DFT-r2SCAN predicts that BaSnO2 [Pmmn] has a formation energy from the elements of -2.13 eV per atom.
mBEEF predicts that Sr2Mo3WS12 [C2, no. 5] (remark: doubtful: it includes the strain energy of another functional's geometry) has a formation energy from the elements of -0.85 eV per atom.
DFT-HSE06 gives Mg2HgZnSeS3 [Cm, no. 8] a formation energy from the elements of -1.04 eV per atom.
DFT-PBEsol gives Pd2PtSn2 [Cmc2_1, no. 36] a formation energy from the elements of -0.52 eV per atom.
PET-OMat-S (machine-learned potential) predicts that EuRu2As2 [I4/mmm] has a formation energy from the elements of -0.68 eV per atom.
OFR2 gives Zr4RhGa [I422, no. 97] (remark: doubtful: it includes the strain energy of another functional's geometry) a formation energy from the elements of -0.53 eV per atom.
r2SCAN+D3(BJ)-ATM predicts that In3Ga2P4Sb [Cm, no. 8] (remark: doubtful: it includes the strain energy of another functional's geometry) has a formation energy from the elements of -0.35 eV per atom.
r2SCAN+SOC gives Nb5Ir4Pd [P4/mmm, no. 123] (remark: doubtful: it includes the strain energy of another functional's geometry) a formation energy from the elements of -0.53 eV per atom.
DFT-PBEsol predicts that Ni3Pt5Pd6Al2 [C2] has a formation energy from the elements of -0.32 eV per atom.
DFT-PBEsol gives La2YNi [Pnma, no. 62] a formation energy from the elements of -0.17 eV per atom.
rev-vdW-DF2 gives AlTaSe2S2 [P-1] a formation energy from the elements of -0.90 eV per atom.
PET-MAD-S 1.6 (machine-learned potential) predicts that Cu2SiTe4 [I-42m] has a formation energy from the elements of -0.06 eV per atom.